Simulation summary

Task: estimate the r2SCAN+rVV10 result for Sn$_{4}$SiAs$_{6}$ (Cc, #9).
Answer: EFG V$_{zz}$ (Si) -0.87 ×10²¹ V/m² and asymmetry parameter η of the Si EFG tensor 0.89

Q: What does r2SCAN give for Rb$_{3}$AgPd$_{2}$F$_{9}$ (P$\bar{3}$m1, #164)?
A: The EFG V$_{zz}$ (Ag) is -0.38 ×10²¹ V/m² and the asymmetry parameter η of the Ag EFG tensor is 0.00.

Q: What does r2SCAN+rVV10 give for KTlZnCl$_{6}$ (P312, #149)?
A: The EFG V$_{zz}$ (K) is -0.78 ×10²¹ V/m², the asymmetry parameter η of the K EFG tensor is 0.00, the K NQCC (absolute value) is 1.14 MHz, the highest K NQR frequency is 0.572 MHz, the EFG V$_{zz}$ (Tl) is 2.14 ×10²¹ V/m² and the asymmetry parameter η of the Tl EFG tensor is 0.00.

Task: estimate the r2SCAN result for Sr$_{3}$Mg$_{2}$In (P$\bar{3}$m1, #164).
Answer: EFG V$_{zz}$ (In) 0.11 ×10²¹ V/m², asymmetry parameter η of the In EFG tensor 0.00, In NQCC (absolute value) 2.06 MHz and highest In NQR frequency 0.344 MHz

Task: estimate the r2SCAN+rVV10 result for Ba2OS (R-3m).
Answer: EFG V$_{zz}$ (Ba) 1.77 ×10²¹ V/m², asymmetry parameter η of the Ba EFG tensor 0.00, Ba NQCC (absolute value) 10.1 MHz, highest Ba NQR frequency 5.06 MHz, EFG V$_{zz}$ (O) -0.075 ×10²¹ V/m² and asymmetry parameter η of the O EFG tensor 0.00

Q: What does r2SCAN+rVV10 give for C$_{3}$H$_{5}$NO (P2$_{1}$/c, #14)?
A: The EFG V$_{zz}$ (O) is -13.0 ×10²¹ V/m², the asymmetry parameter η of the O EFG tensor is 0.65, the O NQCC (absolute value) is 8.07 MHz, the highest O NQR frequency is 2.26 MHz, the EFG V$_{zz}$ (N) is -5.33 ×10²¹ V/m² and the asymmetry parameter η of the N EFG tensor is 0.39.

Q: What does r2SCAN give for BaMgAu2 (R-3m)?
A: The EFG V$_{zz}$ (Ba) is -8.35 ×10²¹ V/m², the asymmetry parameter η of the Ba EFG tensor is 0.00, the Ba NQCC (absolute value) is 47.6 MHz, the highest Ba NQR frequency is 23.8 MHz, the EFG V$_{zz}$ (Mg) is 2.54 ×10²¹ V/m² and the asymmetry parameter η of the Mg EFG tensor is 0.00.

Task: estimate the r2SCAN+rVV10 result for SrB$_{2}$O(OH)$_{6}$·2H$_{2}$O (P$\bar{1}$, #2).
Answer: EFG V$_{zz}$ (Sr) -6.00 ×10²¹ V/m², asymmetry parameter η of the Sr EFG tensor 0.74, Sr NQCC (absolute value) 44.2 MHz and highest Sr NQR frequency 7.03 MHz

Task: estimate the r2SCAN result for Co2Ni9Zn (P4/mmm).
Answer: EFG V$_{zz}$ (Co) -3.91 ×10²¹ V/m², asymmetry parameter η of the Co EFG tensor 0.00, Co NQCC (absolute value) 39.7 MHz, highest Co NQR frequency 8.51 MHz, EFG V$_{zz}$ (Zn) 0.24 ×10²¹ V/m² and asymmetry parameter η of the Zn EFG tensor 0.00

Q: What does r2SCAN give for Mg7Ag2 (P-3m1)?
A: The EFG V$_{zz}$ (Ag) is 1.53 ×10²¹ V/m² and the asymmetry parameter η of the Ag EFG tensor is 0.00.

Task: estimate the r2SCAN result for K$_{2}$InCl$_{5}$·H$_{2}$O (Pnma, #62).
Answer: EFG V$_{zz}$ (H) 3.57 ×10²¹ V/m², asymmetry parameter η of the H EFG tensor 0.14, H NQCC (absolute value) 0.247 MHz and highest H NQR frequency 0.194 MHz

Task: estimate the r2SCAN result for Hf$_{4}$InC$_{3}$ (P6$_{3}$/mmc, #194).
Answer: EFG V$_{zz}$ (In) -24.4 ×10²¹ V/m², asymmetry parameter η of the In EFG tensor 0.00, In NQCC (absolute value) 455 MHz and highest In NQR frequency 75.8 MHz

Q: What does r2SCAN give for MoMnCo$_{2}$ (P4/mmm, #123)?
A: The EFG V$_{zz}$ (Mo) is -2.04 ×10²¹ V/m², the asymmetry parameter η of the Mo EFG tensor is 0.00, the Mo NQCC (absolute value) is 1.08 MHz, the highest Mo NQR frequency is 0.325 MHz, the EFG V$_{zz}$ (Mn) is 0.40 ×10²¹ V/m² and the asymmetry parameter η of the Mn EFG tensor is 0.00.

Q: What does r2SCAN+rVV10 give for Zn2SnSb3 (Cc)?
A: The EFG V$_{zz}$ (Sn) is -3.02 ×10²¹ V/m² and the asymmetry parameter η of the Sn EFG tensor is 0.95.

Q: What does r2SCAN give for CaPd$_{2}$SnSb (P4/nmm, #129)?
A: The EFG V$_{zz}$ (Ca) is 0.68 ×10²¹ V/m², the asymmetry parameter η of the Ca EFG tensor is 0.00, the Ca NQCC (absolute value) is 0.671 MHz, the highest Ca NQR frequency is 0.144 MHz, the EFG V$_{zz}$ (Sn) is -9.97 ×10²¹ V/m² and the asymmetry parameter η of the Sn EFG tensor is 0.00.

Task: estimate the r2SCAN+rVV10 result for K$_{3}$Pu$_{2}$SbTe$_{6}$ (C2/m, #12).
Answer: EFG V$_{zz}$ (Sb) -3.92 ×10²¹ V/m², asymmetry parameter η of the Sb EFG tensor 0.20, Sb NQCC (absolute value) 51.4 MHz and highest Sb NQR frequency 15.3 MHz